First-principles data

r²SCAN predicts that Si on C's site next to interstitial N in 4H-SiC [P63mc] (4H polytype, charge +1, on the C site with 4 Si at 1.88 to 1.90 Å) (remark: such values missed their lab check) has a carbon 1s initial-state core-level shift (CLS) in binding energy with respect to the pristine crystal, for the one atom with the highest value among 3 inequivalent types 3.3 Å from the center of the defect of 0.58 eV and a ΔEB(C 1s) w.r.t. perfect bulk (initial-state approx., 1 atom, 3.4 Å from defect center) of 0.54 eV.